Calculated properties

Compound & Space group & Case & Theory & Remark & Result & measured \\
\hline
B1 magnesium oxide & - & (110) slab, 4.5 Å film & PBE+D3(BJ) & - & electron affinity 3.23 eV & MgO (rocksalt, Fm-3m): electron affinity = 0.85 eV (300 K) \\
O5 Ti1 W1 & Pmn21, No. 31 & (100) slab, 7.6 Å film & DFT (r2SCAN) & doubtful: it includes the strain energy of another functional's geometry & surface energy 0.59 J/m2 & - \\
Ba1 Hf1 O6 Sr1 Zr1 & P4/nmm, No. 129 & - & DFT (r2SCAN) & doubtful: it includes the strain energy of another functional's geometry & energy of formation -3.67 eV/atom & - \\
Al1 As1 In1 P1 & R3m, No. 160 & (11-20) slab, 16.3 Å film & DFT (PBEsol) & - & mean distance to the nearest neighbour 2.443 Å; distance between the film's outermost nuclei 15.29 Å; shortest distance between two atoms 2.350 Å & - \\
Cd2 Mg1 S3 Te1 Zn1 & Pm, No. 6 & - & DFT (PBEsol) & - & mean electron mass 0.15 m_e & - \\
C7 Si5 & P1, No. 1 & - & DFT (r2SCAN) & doubtful & energy of mixing from Si and C in the P43212 structure 106.9 meV/atom & - \\
Al2 Ga1 In1 O6 & Cm, No. 8 & - & MACE-MPA-0 (machine-learned potential) & doubtful: it relaxed to a cell whose proportions differ from the given one's by over 8% & volume 11.0 Å³/atom & - \\
Ga4Sb3P & P-43m & Se substituting for Sb, 16.7% Se & DFT (r2SCAN) & - & lattice constant a 5.946 Å; mean distance from the doped site to its 4 nearest neighbours 2.610 Å; change in volume per atom -0.839 % & - \\
B2 CoFe & Pm-3m, No. 221 & (110) slab, 7.9 Å film & DFT (PBE) & doubtful: it includes the strain energy of another functional's geometry & surface energy 2.61 J/m2 & - \\
Ag1 Al1 Ni1 & I4mm, No. 107 & (110) slab, 4.2 Å film & DFT (PBE) & - & work function 4.35 eV & - \\
Ir1 O4 Ti1 & Cmmm, No. 65 & (010) slab, 6.5 Å film & DFT (PBEsol) & - & surface energy 0.94 J/m2 & - \\
4H-Au & P63/mmc & (0001) surface, 4.8 Å film & DFT (PBEsol) & - & surface energy 0.95 J/m2 & Au (Fm-3m): mean surface energy = 1.37 J/m² (in ultra high vacuum or helium) \\
Al1 As1 Sc1 V1 & Pmn21, No. 31 & - & MACE-MPA-0 (machine-learned potential) & - & shear modulus (Hill average) 44.78 GPa; Young's modulus (Hill average) 117.5 GPa & - \\
Mo2 S3 Se3 W1 & Cm, No. 8 & 2D slab, 2 layers & rev-vdW-DF2 & doubtful & electron affinity 4.33 eV & - \\
Ir1 Ni1 Si2 & Pmn21, No. 31 & - & r²SCAN+rVV10 & - & density of states within about 0.2 eV of the Fermi level 0.156 states/eV per atom & - \\
Au1 In1 Te2 & P3m1, No. 156 & - & DFT (PBE) & doubtful & mean Fermi velocity 3.091 10⁵ m/s & - \\